hexagonal BN, Va_B defect, at the measured lattice, charge -2, spin 1/2, about Cs symmetry, nucleus: B with 3 N at 1.40 to 1.49 Å, 1.4 Å from the atom with the most spin, mean of 2 alike by HSE06 → ¹¹B quadrupolar coupling constant CQ 3.45 MHz, quadrupole asymmetry parameter 0.42, integrated spin magnetization in the atom's Voronoi volume 0.011 electrons, spin-up minus spin-down s occupation in the atom's PAW sphere 0.002 electrons, integrated p spin density inside the atomic PAW sphere 0.003 electrons